the asymmetric 82° grain boundary (-5 5 -6)/(2 1 -1) in θ-CuAl2 was studied in DFT-r2SCAN, where its excess volume per unit area equals 0.14 Å, its shortest aluminum-aluminum distance equals 2.46 Å, its shortest Al-Cu contact equals 2.34 Å and its shortest copper-copper distance equals 2.40 Å.

Within DFT-PBEsol, 5-atom In cluster on α-cristobalite SiO2(101) with 4.9 F per 100 Å² (no chemical reaction with the support) (remark: the same calculation in r2SCAN+rVV10 missed its lab check) is found to have an energy of the heaped or upright form less the flat-lying form of -0.02 eV.

Within DFT-r2SCAN, interstitial-type O defect near the boundary of non-crystalline HfO2 on non-crystalline InGaZn4O7 (depth of 1.2 Å in amorphous HfO2 from interface 1, 2 O neighbor(s) in charge state +2, 2 Hf and 1 Zn neighbor(s) in charge state -2) (remark: one site in one model; includes a wider rearrangement of the stack; the defect moves or rebonds away from this site; the same calculation in HSE06 missed its lab check) is found to have an effective electron correlation energy, U_eff, of the defect in charge state -1 of -0.03 eV.

Within B2GP-PLYP-D3(BJ)//ωB97X-D3(BJ), the gas-phase dissociative electron attachment e⁻ + AlMe2(SiMe3) → AlMe(SiMe3) + CH3⁻ (remark: not checked against measurements) is found to have a thermochemical threshold at 0 K of 3.38 eV.

initially bare bixbyite In2O3(111), after adsorbing 1.7 HBr per nm² (1.78 nm² cell) was studied in r²SCAN+rVV10 (remark: from a provisional projection), where its mean ICOHP of the intact In–O back bonds before modification, for surface In bonded to 1 Br of the added atoms equals -3.83 eV and its post-modification mean ICOHP of surviving back bonds to O at surface In bonded to 1 added Br equals -3.51 eV.

the reaction Mo(CH3C(CH2)(CH3)N)((CH3)3CN)* → Mo((CH3)3CN)* + CH3C(CH2)(CH3)N* on Si-terminated hexagonal MoSi2(10-11) was studied in harmonic transition-state theory on optB88-vdW//rev-vdW-DF2 (remark: the same calculation in rev-vdW-DF2 missed its lab check on barriers; the saddle has no imaginary mode on a rigid slab), where its log10(k_f/s⁻¹) at 200 °C equals 0.9, its log10(k_f/s⁻¹) at 300 °C equals 3.1, its log10(k_f/s⁻¹) at 400 °C equals 4.6 and its log10 k_b (s⁻¹ per site, unit coverages) at 300 °C equals 3.9.

the first transition state in the aqueous cleavage of the Ge-Si bond of Ge(OH)2F-SiH3 (a cluster model of SiGe) by HF2⁻ (3 further explicit waters, etchant at 1 mol/L, associative path; at this point: Ge-F forms and H transfer) was studied in ωB97M-V/SMD//B3LYP-D4, where its Ge-Si WBO (bond to leaving group) equals 0.90, its IAO partial charge of the central Ge equals 1.38 e, its partial charge on the leaving silicon from intrinsic atomic orbital analysis equals 0.42 e and its Wiberg bond index of the forming Ge–F bond equals 0.05.

The reaction Ge-H* + MoO2Cl2 → Ge-Cl* + MoHO2Cl (ligand's swap with surface hydrogen) on 2×1-reconstructed Ge(100) with each dimer atom terminated by one H (A = 1.28 nm² per surface cell) was studied in r²SCAN+rVV10 (remark: not checked against measurements), where its adsorption energy of the reactant before it reacts (negative values mean binding) equals -0.47 eV, its ΔE_rxn from the separated reactants to the separated products equals 0.69 eV, its E_rxn with the gaseous product still adsorbed, relative to the separated reactants equals 0.18 eV and its product desorption energy equals 0.51 eV.

Within transition-state theory on HSE06-D3(BJ)//r²SCAN+rVV10, the reaction O-H* + MoO2Cl2 → O-MoO2Cl* + HCl on hydroxylated monoclinic ZrO2(-111), with 4.5 bridging OH per nm² (1.33 nm² cell, gas at 10 Pa) (remark: r2SCAN+rVV10 missed its lab check on sticking probabilities; a higher saddle may lie on the way; includes a rearrangement of the surface; the saddle covers only part of the step) is found to have a log₁₀ of the net reaction rate per surface site (s⁻¹) at 150 °C, side reactions ignored of 4.2, a log₁₀ of the net reaction rate per surface site (s⁻¹) at 250 °C, side reactions ignored of 4.2, a log₁₀ of the net reaction rate per surface site (s⁻¹) at 350 °C, side reactions ignored of 4.2 and a log₁₀ of the net reaction rate per surface site (s⁻¹) at 450 °C, side reactions ignored of 4.1.

Ge (Fd-3m) with In on 1.85% of the Ge sites (8.1×10²⁰ cm⁻³) (periodic array of neutral dopants, at the undoped r2SCAN lattice, no spin-orbit coupling, conduction band edge taken at L) was studied in DFT-r2SCAN (remark: the same calculation in HSE06 missed its lab check; the band edge that is followed isn't the host's outermost in this method), where its calculated hole-induced band gap change in the pristine host (jellium model, equal carrier density) equals 0.009 eV.

the gas-phase unimolecular decomposition of the GeH2Br2 cation to GeHBr2 + H⁺ was studied in ωB97M-V//ωB97X-D3(BJ) (remark: not checked against measurements), where its D(0 K) equals 6.68 eV.

Tricarbonyl(trimethylenemethane)ruthenium adsorbed on a full inhibitor layer of (dimethylamino)trimethylsilane (bound by SiMe3(NMe2) + H* → SiC3H9* + C2H7N; 3.4 per nm²), less one molecule per cell, on a-TiO2 (4.1 OH/nm²) (A = 1.46 nm² per cell) was studied in transition-state theory on r²SCAN+rVV10 (remark: not checked against measurements; one patch of a glass that a learned potential made; with estimated vibrations), where its activation energy of non-dissociative desorption at 250 °C (Arrhenius) equals 0.49 eV, its log10 of the attempt frequency for molecular desorption in s⁻¹ at 250 °C equals 17.6, its log10 of the rate coefficient for molecular desorption in s⁻¹ at 150 °C equals 11.7 and its log10 of the rate coefficient for molecular desorption in s⁻¹ at 250 °C equals 12.8.

Within BEEF-vdW on rev-vdW-DF2 geometries, an ordered monolayer of the phosphonic acid C11H25O3P (R-PO(OH)2 → RPO3H* + ½ H2, R = undecyl) on unmodified copper (111) (remark: this kind of calculation missed its lab check) is found to have a grafting density giving the lowest per-molecule energy (of 3.64, 4.55 and 5.21) of 3.64 molecules/nm².

Within rev-vdW-DF2//r²SCAN+rVV10, the reaction Zn* + Cl* + CH4(g) → Zn(CH3)* + HCl(g) at a top Zn atom (originally bonded to 4 Cl) on (100) surface of δ-ZnCl2 (surface area of 1.82 nm² per cell) (remark: not checked against measurements; a state may be metastable) is found to have a reaction energy of ligand uptake of 2.10 eV.

Within ωB97M-V//ωB97X-D3(BJ), the gas-phase protolysis Ru(EtCp)(dmpd) + CH3OH → Ru(CH3O)(EtCp) + Hdmpd (Hdmpd: 2,4-dimethyl-1,3-pentadiene, dmpd: 2,4-dimethylpentadienyl) (remark: this method missed its lab check on activation energies; the saddle lies below the separated products) is found to have a Δ‡H at 298 K (singlet PES, referenced to separated reactants) of 84.4 kJ mol⁻¹.

A Lu_Hf center in monoclinic hafnium(IV) oxide (spin-polarized, total moment 2 μB at charge state +1 and 1 μB at charge state 0) was studied in DFT-HSE06 (remark: the same atoms are lower as another defect; such values missed their lab check), where its effective vibrational energy ħΩ of the charge +1 state along the +1/0 configuration coordinate equals 25 meV, its relaxation energy in charge state 0, from the equilibrium geometry of charge state +1 equals 1.02 eV, its Huang–Rhys factor on the q = 0 potential energy surface, starting from the q = +1 structure equals 29, its effective vibrational energy ħΩ of the charge 0 state along the +1/0 configuration coordinate equals 28 meV and its luminescence band width at 0 K for capture of an electron by the defect with charge +1 equals 0.45 eV.

Within LAK on r²SCAN geometries, an O atom (bonded to 2 Ga and 1 Zn; 1.95 Å from the defect) at an O vacancy holding two H (charge +2; as one H on metal and a hydroxyl; the missing O was bonded to 2 In and 1 Ga; nearest metals Ga at 1.8 Å, In at 2.4 Å, Zn at 2.9 Å, In at 3.0 Å and In at 3.7 Å) in InGaZnO4 quenched into the amorphous state at 270 K ps⁻¹ (remark: such values missed their lab check; a learned potential made the glass; the sign means little, as η is near 1) is found to have a ¹⁷O NMR quadrupolar coupling parameter C_Q of 3.04 MHz.

Interstitial H in zinc-blende ZnS (F-43m) (in the lowest form on its migration path) was studied in DFT-HSE06 (remark: not checked against measurements), where its lowest of the three principal elastic dipole components, charge +1, Fermi level pinned to the VBM (positive = lattice dilation) equals 5.7 eV, its elastic dipole tensor, middle principal component, q = +1, E_F at VBM, positive if the defect expands the lattice equals 5.7 eV and its largest principal value of the elastic dipole tensor in charge state +1 with the Fermi level at the VBM (positive for lattice expansion) equals 8.7 eV.

the gas-phase reaction SiEt4 + H2O → SiEt3(OH) + C2H6 was studied in ωB97M(2)//PBE0-D3(BJ), where its enthalpy change of the reaction at 298 K equals -103.0 kJ mol⁻¹.

Within r²SCAN+rVV10, the bcc W(110) / one sheet of 2H-TaS2 / bcc W(110) junction (from the bottom layer upward, supercells of 11:8:11 surface cells, maximum applied strain 2%, layer-to-layer rotations of 11° then 11° in the close-packed rows, zigzag rows for the sheet) (remark: an idealized interface) is found to have an interlayer spacing (between the lower W and the 2H-TaS2) of 2.29 Å, a shortest W-S distance (between the lower W and the 2H-TaS2) of 2.42 Å and a shortest W-Ta distance (between the lower W and the 2H-TaS2) of 3.72 Å.

layered hexagonal Al0.67Sc0.33N (layers constrained to be planar) co-doped with 2.08% Ca on the cation sublattice and 2.08% O on the anion sublattice (cell and ions relaxed to zero stress, single Al31Sc16CaN47O SQS cell) was studied in r²SCAN+rVV10, where its Bader charge of Al (average) equals 2.51 e, its Bader charge of Sc (average) equals 1.88 e, its Bader charge of Ca (average) equals 1.41 e, its Bader charge of N (average) equals -2.29 e and its Bader charge of O (average) equals -1.61 e.

Within DFT-HSE06, W_Se in free-standing monolayer 2H-WSe2 under 2% biaxial tensile strain (remark: such sites, shapes and spins missed their lab check) is found to have a μ_spin, net, at charge +2 of 0.0 μ_B, a μ_spin, net, at charge +1 of 1 μ_B, a μ_spin, net, at charge 0 of 0.0 μ_B and a μ_spin, net, at charge -1 of 1 μ_B.

Within DFT-PBEsol, Sb on Ir's site at the 1/2⟨110⟩ 60° dislocation in Ir (Fm-3m) (Burgers vector 1/2⟨110⟩, line along ⟨110⟩, glide plane (111), one defect per 8.1 Å of line) (remark: the same calculation in r2SCAN missed its lab check in other metals) is found to have a binding energy to the dislocation (positive = attractive) of 1.18 eV.

ZrNiGa (#189) was studied in DFT-HSE06 (remark: not checked against measurements; the lattice has imaginary phonons at 295 K in one or more functionals), where its total Fermi surface area, summed over both spins equals 12.1 Å⁻², its ⟨v_F⟩ equals 5.35 ×10⁵ m/s and its DOS at E_F equals 0.223 states/(eV atom).

Within DFT-r2SCAN, an O atom (bonded to 2 Ga and 2 Zn; 2.78 Å from the defect) at interstitial H (charge -1; as a hydroxyl; nearest metals Zn at 2.5 Å, Zn at 2.6 Å, Zn at 2.7 Å, Ga at 2.8 Å and Ga at 2.8 Å) in amorphous oxide with a metal composition of In:Ga:Zn = 1:3:6 (remark: not checked against measurements; a learned potential made the glass; metals trap two of the electrons, and in HSE06 such forms are almost never as stable as charge +1; without the cell's charged background, about 0.2 eV higher per unit of positive charge; with the core hole its sign may differ) is found to have an O 1s XPS binding energy shift (initial-state approximation) referenced to the mean of all O sites in the defect-free film of 0.69 eV and a defect-induced initial-state shift in the O 1s binding energy of the same atom of 0.05 eV.

Bi substituting for Al at the Σ7 (321)[-111] symmetric tilt grain boundary in fcc Al (Bi at one atom per 0.30 nm² of GB, loading along the GB normal at 0 K, no Poisson relaxation, 52-site bicrystal cell, narrowest dimension 4.9 Å, GB separation 14 Å, strain from clean bicrystal length L_0, σ > 0 in tension) was studied in RPBE (remark: not fully relaxed; a rearranged structure's, as it has already given way in part), where its σ_n at ε = 18.75% equals 3.8 GPa, its σ_n at ε = 19.5% equals 4.2 GPa and its σ_n at ε = 21% equals 4.2 GPa.

Within r²SCAN+rVV10, B2H6 adsorbed on fluorinated wurtzite ZnO(10-10), with 11.9 F per nm² (coverage 0.75 per nm², intact) (remark: the surface is metastable, as it has a lower form; at best metastable, as a reacted form is lower in r2SCAN+rVV10) is found to have an E_def,surf of 0.10 eV, a deformation energy of the adsorbate of 0.02 eV, an interaction energy between the distorted adsorbate and distorted surface of -0.52 eV and a non-local dispersion part of the adsorption energy of -0.20 eV.

the gas-phase dissociative ionization e⁻ + MoH(CO)5 → MoH(CO)4⁺ + CO + 2 e⁻ was studied in r²SCAN-D4//ωB97X-D3(BJ) (remark: not checked against measurements), where its thermochemical threshold at 0 K equals 9.04 eV.

the fragmentation of cyclo[C(CH2CH3)(SiCl2)CHCHCHCH] into ethylcyclopentadienyl and SiCl2 (all species adsorbed) on the Ru/Si-terminated (110) plane of RuSi in its CsCl-type phase was studied in harmonic transition-state theory on optB88-vdW//rev-vdW-DF2 (remark: the same calculation in rev-vdW-DF2 missed its lab check on barriers), where its log10(k_f/s⁻¹) at 200 °C equals 3.4, its log10(k_f/s⁻¹) at 300 °C equals 5.3, its log10(k_f/s⁻¹) at 400 °C equals 6.6 and its log10 k_b (s⁻¹ per site, unit coverages) at 300 °C equals 4.1.

Within ωB97M-V//ωB97X-D3(BJ), the gas-phase dissociation GeEt2 → GeEt + C2H5 (remark: not checked against measurements) is found to have a bond dissociation energy (BDE) at 0 K of 2.54 eV.

the gas-phase dissociative ionization e⁻ + TaOF → TaO⁺ + F + 2 e⁻ was studied in CCSD(T)//ωB97X-D3(BJ) (remark: not checked against measurements), where its thermochemical threshold at 0 K equals 13.84 eV.

the gas-phase reaction Mo(MeCp)(CO)2(NO) + Si(NH2)4 → Mo(NH2)(CO)2(NO) + Si(NH2)3(cyclo[C(CH3)CHCHCHCH]) (second reactant: a molecular model of an amino group; surface modeled: silicon nitride) was studied in r²SCAN-D4//ωB97X-D3(BJ) (remark: not checked against measurements; another of the model's groups binds in the highest saddle, which may lie too low), where its H(TS) − ΣH(isolated starting reactants) at 298 K for step 2 of 2 on the singlet path equals 131.9 kJ mol⁻¹.